Task: estimate the GGA-PBEsol result for trigonal Mg₂Cd₂SSe₃ in P3m1, #156.
Answer: energy of formation -0.9 eV per atom